Computed values

cubic Rb₂CaZnF₆ [Fm3̄m, no. 225] was studied in DFT (PBEsol), where its heat of formation equals -3.01 eV atom⁻¹. orthorhombic ZnV₂O₆ [Amm2, no. 38] was studied in WC, where its heat of formation equals -2.24 eV atom⁻¹.